trigonal Sc₂CBr₂ in P3̄m1 by HSE06+D3 -> formation energy -1.52 eV per atom
hexagonal BaAg₂ in P6/mmm by r²SCAN, for the best-conducting or the mean polarisation -> energy of the lowest plasmon for the best-conducting or the mean polarisation 7.52 eV